{"compound": "Mo2C", "space_group": "Pbcn", "system": "Ag on Mo's site, rich limits set by the pure elements or spontaneous vacancies, ignoring other compounds", "method": "RPBE on r2SCAN geometries", "remark": "not checked against measurements", "Ag impurity formation energy in the Mo-rich limit, referenced to bulk Ag [eV]": 2.84, "Ag impurity formation energy in the C-rich limit, referenced to bulk Ag [eV]": 2.57}
{"compound": "Rh1 Si1", "space_group": "Pnma", "system": "K replacing Si, element-rich limits at μi = μi(pure element) or where a vacancy formation energy reaches zero, other compounds neglected", "method": "RPBE on r2SCAN geometries", "remark": "not checked against measurements", "K impurity formation energy in the Rh-rich limit, referenced to bulk K [eV]": 4.10, "K impurity formation energy in the Si-rich limit, referenced to bulk K [eV]": 5.68}
{"compound": "N1 Ta1", "space_group": "P-6m2", "system": "Rh replacing N", "method": "optB86b-vdW on r2SCAN geometries", "remark": "not checked against measurements", "dissolution energy of Rh with bulk Rh and N2 as reference states [eV]": 9.48}
{"compound": "C1 W2", "space_group": "P-31m", "system": "In replacing W, element-rich limits at μi = μi(pure element) or where a vacancy formation energy reaches zero, other compounds neglected", "method": "optB86b-vdW on r2SCAN geometries", "remark": "not checked against measurements", "In impurity formation energy in the W-rich limit, referenced to bulk In [eV]": 2.82, "In impurity formation energy in the C-rich limit, referenced to bulk In [eV]": 2.74}